Computed values

[r2SCAN+rVV10] TlBaSeBr in R-3m: calculated bandgap energy = 2.16 eV
[HSE06 hybrid DFT] C12H8N2O9P2VZn2 in P-1: maximum absolute local magnetic moment on V (atomic-sphere integration) = 0.70 μB
[r2SCAN+rVV10] HgAl2Cl8 in C2/c: m*_DOS (electrons) = 1.2 m0, NC (300 K) = 3.2e+19 per cm³, CB1–CB2 separation = 0.29 eV, hole effective mass = 5.7 m0, hole density-of-states effective mass = 7.7 m0, VB effective density of states at 300 K = 5.4e+20 per cm³
[r2SCAN meta-GGA] YCoSn2 in Cmcm: avg. Bader vol. (Y) = 16.4 Å³, avg. Bader vol. (Co) = 16.4 Å³, avg. Bader vol. (Sn) = 25.0 Å³
[r2SCAN meta-GGA] BiBeF5 in C2/c: non-SOC r2SCAN band gap = 4.94 eV
[r2SCAN meta-GGA] Ti3MoPt in Cmcm: ε2 at 3 eV excluding the intraband (Drude) term = 22, ε2 at 5 eV excluding the intraband (Drude) term = 9.1
[r2SCAN+U] LiNiCo2F8 in Cmmm: site-projected magnetic moment of Ni = -1.73 μB, site-projected magnetic moment of Co = 2.90 μB
[r2SCAN+rVV10] C17H12BrNO in P-1: average electron effective mass = 6.20 m0